compound & space group & case & functional & result \\
\hline
Sr2BeP2 & Cmc21 & - & r2SCAN & volume 24.8 Å³/atom \\
SnZrO$_4$(110) slab & C2/c, no. 15 & thickness t = 9.2 Å & PBEsol & surface energy γ 1.32 J/m² \\